With DFT-r2SCAN, we obtain for ZrCuGa2 in P4/mmm a spin polarisation of the current, negative for the minority spin of 0.0 %, a lowest plasma frequency of any direction of 4.75 eV, a highest plasma frequency of any direction of 5.58 eV, a resistivity times mean free path of 14.6 10⁻¹⁶ Ω m², a resistivity times mean free path, along the best axis of 11.4 10⁻¹⁶ Ω m² and a resistivity times mean free path, along the worst axis of 17.0 10⁻¹⁶ Ω m².
Calculations on YCu2In in P63/mmc with DFT-r2SCAN yield a formation energy of -0.36 eV/atom.
With optB88-vdW, we obtain for GeBrCl in Pc, no. 7 a net magnetic moment of 0.00 μB/atom.
With r2SCAN+rVV10, we obtain for NaNbS3 in Pna21 a hole mass in the heaviest direction of 1.72 mₑ, a holes' distance to the next band at their edge of 0.02 eV, an electrons' least distance to the next band, among the states near their edge of 0.02 eV, a holes' least distance to the next band, among the states near their edge of 0.00 eV, a distance from the electrons' edge to the other spin's of 0.00 eV and a distance from the holes' edge to the other spin's of 0.00 eV.
Calculations on SbSCl in Pna21 with an independent-particle absorption spectrum (r2SCAN+D4, shifted to HSE06's gap) yield an electronic permittivity by independent particles of 6.93, a spread of the onset of absorption between polarisations of 0.12 eV and a calculated height of the onset of absorption above the band gap of 0.38 eV.
Calculations on Tl2PtSiS4 in I4/mcm, no. 140 with r2SCAN+rVV10 yield a hole mass in the heaviest direction of 0.862 mₑ, a holes' distance to the next band at their edge of 0.51 eV, a mean mass of the heavier carrier of 0.51 mₑ and a contrast between the electrons' and the holes' directions of 18.1.
With DFT-r2SCAN, we obtain for Ba2ZnP2 in Ibam, no. 72 a volume of 28.7 Å³/atom.
With DFT-r2SCAN, we obtain for NaIrS2 in P63/mmc, no. 194 an electronic permittivity by r2SCAN of 8.48.
Calculations on LaTiTaO6 in P321, no. 150 with DFT-r2SCAN yield a formation energy of -3.40 eV/atom.
Calculations on Li2CdSe2 in P3m1 with DFT-r2SCAN yield a net magnetic moment of 0.00 μB/atom.
Calculations on LiSH in R3m with r2SCAN+rVV10 yield a formation energy of -0.81 eV/atom. Experiment gives LiSH (phase not stated) a formation enthalpy of -60.1 kcal/mol (298 K).
Calculations on Li3Cu6Cl5 in P4/mmm with DFT-r2SCAN yield a width of the hyperbolic range of photon energy of 0.81 eV, a chroma C* of 14, a lightness L* of 57, a redness a* of 1, a yellowness b* of 14 and a least plasma energy over polarisations of 0.02 eV.